DFT results

At the rev-vdW-DF2//r2SCAN+rVV10 level, the reaction aniline → NHPh* + H* (by N-H scission) on OH-terminated amorphous InGaZnO4 (6.9 OH nm⁻²) (1.16 nm² supercell) (remark: not checked against measurements; one patch of a glass that a learned potential made; the slab has a lower form) shows a reaction energy (from the separated reactants to the adsorbed products) of -1.09 eV.